DFT results

[HSEsol] HfAgZn (P-62m): density of states within about 0.4 eV of the Fermi level = 0.468 states/eV per atom
[r2SCAN] WO3 (No. 167): lattice constant a = 5.253 Å, mean distance from W to its 6 nearest neighbours = 1.906 Å
[r2SCAN] In5Al2P4Sb3 (No. 8), neutral Sb vacancy (next to 4 In), 42-atom cell, from the pure elements: formation energy = 1.68 eV
[MACE-MPA-0 (machine-learned potential)] In3Ga5Se4S4 (No. 1), Sb atom occupying a S lattice site (site 2 of 4), 1 in 8 (remark: doubtful: it includes the strain energy of another functional's geometry): substitution energy = 1.58 eV
[r2SCAN-L] Sc2Nb3Ge3 (No. 38), As atom occupying a Ge lattice site (site 2 of 4), 1 in 12: density of states within about 0.4 eV of the Fermi level = 0.535 states/eV per atom
[r2SCAN] TaNbC2 (No. 129): volume = 11.2 Å³/atom
[r2SCAN] ZrTi3Co2Ni2Ge4 (No. 6): density of states within about 0.4 eV of the Fermi level = 0.688 states/eV per atom, energy of mixing from Zr2CoNiGe2 and Ti2CoNiGe2 in the Pmc21 structure = 12.30 meV/atom
[PBEsol] Co3CuAl2 (P3m1): density of states within about 0.2 eV of the Fermi level = 0.994 states/eV per atom, spin polarisation near the Fermi level = -42.60 %, shear modulus (Hill average) = 71.01 GPa, Young's modulus (Hill average) = 184.2 GPa, elastic constant C11 = 276.0 GPa, elastic constant C12 = 126.7 GPa
[r2SCAN+rVV10] MnSn4Te5 (I4), (110) surface, 13.8 Å film (remark: not the ground state): electron affinity = 3.85 eV
[PET-OMat-S (machine-learned potential)] PtNi3Cu2Al4 (No. 156), (11-20) face, 4.0 Å film: surface energy = 1.43 J/m2
[LDA] ZnCdAs8 (No. 2): density of states within about 0.4 eV of the Fermi level = 0.124 states/eV per atom
[r2SCAN] Ta2VFe3 (No. 194), neutral Fe vacancy, 36-atom cell, from the pure elements (remark: doubtful): formation energy = 2.68 eV
[PBEsol] thiogallate-type CdAl2S4, neutral Cd vacancy, 35-atom cell: calculated widest gap near the Fermi level = 2.504 eV, calculated gap between filled and empty levels = 0.000 eV [experiment: undoped CdAl2S4 (tetragonal, I-4): band gap = 4.2 eV (approximate)]
[rMS-RPBEl] Sn2TiS4Te2 (C2/m) (remark: doubtful: it includes the strain energy of another functional's geometry): formation energy = -0.44 eV/atom
[LDA] CaAgCu4 (No. 119): density of states within about 0.4 eV of the Fermi level = 0.428 states/eV per atom
[PBEsol] PdPt6 (No. 12): formation energy = -0.01 eV/atom